- Ba3In2P4 in C2/c: an optimally tuned hybrid (PBE-based, with a spin-orbit correction) calculated lowest direct band gap minus fundamental band gap from the optimally tuned hybrid 0.00 eV